Computed values

At the RPBE at r2SCAN's lattice level, the titanium-silicon pair (Ti_Al–Si_Al) in AlN (aluminium nitride) (charge 0, C1 symmetry, atom: the defect's Si, with 4 N as neighbours) shows a highest local vibrational mode (LVM) frequency with only this atom allowed to move of 584 1/cm.

At the HSE06 at r2SCAN's lattice level, the nitrogen-magnesium pair (N_C–Mg_C) in C (carbon) in #227 (charge 0, Cs but nearly C3v symmetry, atom: the defect's N, with 3 C and 1 Mg as neighbours) shows a highest local vibrational mode (LVM) frequency with only this atom allowed to move of 967 1/cm.

According to r2SCAN, N on O's site next to Sc on Zr's site in monoclinic ZrO2 in P21/c (charge +1, at a 3-fold site of O, C1 symmetry, atom: the defect's N, with 1 O, 1 Sc and 1 Zr as neighbours) has a highest local vibrational mode (LVM) frequency with only this atom allowed to move of 759 1/cm, a single-atom vibrational frequency along the axis of intermediate stiffness with all other atoms frozen of 536 1/cm and a ν̃_E (softest axis, all other atoms fixed) of 313 1/cm.

According to r2SCAN, substitutional beryllium on the silicon site (Be_Si) in 4H-carborundum (4H polytype, charge -1, Cs symmetry, atom: the defect's Be, with 4 C as neighbours) has a highest local vibrational mode (LVM) frequency with only this atom allowed to move of 608 1/cm, a single-atom vibrational frequency along the axis of intermediate stiffness with all other atoms frozen of 594 1/cm and a ν̃_E (softest axis, all other atoms fixed) of 411 1/cm.

According to HSE06 at r2SCAN's lattice, substitutional carbon on the nitrogen site (C_N) in BN (boron nitride) in #216 (charge +1, C3v symmetry, atom: the defect's C, with 3 B as neighbours) (remark: the structure may be metastable in r2SCAN) has a highest local vibrational mode (LVM) frequency with only this atom allowed to move of 968 1/cm.

According to r2SCAN, the silicon-carbon pair (Si_Hf–C_O) in HfO₂ (hafnium(IV) oxide) in #29 (charge +1, at a 4-fold site of O, C1 symmetry, atom: the defect's C, with 1 O, 1 Si and 2 Hf as neighbours) has a highest local vibrational mode (LVM) frequency with only this atom allowed to move of 852 1/cm, a single-atom vibrational frequency along the axis of intermediate stiffness with all other atoms frozen of 645 1/cm and a ν̃_E (softest axis, all other atoms fixed) of 381 1/cm.

According to r2SCAN, the oxygen-oxygen pair (O_As–O_As) in AlAs (aluminium arsenide) (charge +2, C2v symmetry, atom: one of the defect's two O, with 3 Al as neighbours) (remark: further local modes may be missing) has a highest local vibrational mode (LVM) frequency with only this atom allowed to move of 441 1/cm, a single-atom vibrational frequency along the axis of intermediate stiffness with all other atoms frozen of 413 1/cm and a ν̃_E (softest axis, all other atoms fixed) of 323 1/cm.

According to r2SCAN, As on Ge's site next to N on Ge's site in diamond-cubic Ge in Fd-3m (at the measured lattice, charge 0, C3v symmetry, atom: the defect's N, with 3 Ge as neighbours) has a highest local vibrational mode (LVM) frequency with only this atom allowed to move of 552 1/cm, a single-atom vibrational frequency along the axis of intermediate stiffness with all other atoms frozen of 551 1/cm and a ν̃_E (softest axis, all other atoms fixed) of 231 1/cm.